Simulation summary

| Crystal | Space group | Theory | Result |
|---|---|---|---|
| CaFePoO6 | P-31c | r²SCAN+U | ⟨V_Bader⟩(Ca) 12.5 Å3; ⟨V_Bader⟩(Fe) 6.9 Å3; ⟨V_Bader⟩(Po) 11.9 Å3; ⟨V_Bader⟩(O) 14.8 Å3 |
| Ca7Mg | Fm-3m, no. 225 | DFT-r2SCAN | ⟨V_Bader⟩(Ca) 28.1 Å3; ⟨V_Bader⟩(Mg) 64.2 Å3 |